Simulation summary

| formula | symmetry | system | theory | mean distance to the nearest neighbour [Å] | distance between the film's outermost nuclei [Å] | shortest distance between two atoms [Å] |
|---|---|---|---|---|---|---|
| orthorhombic ZnGeN2 | Pna21 | (010) surface, 6.4 Å film | PBEsol | 1.843 | 5.189 | 1.762 |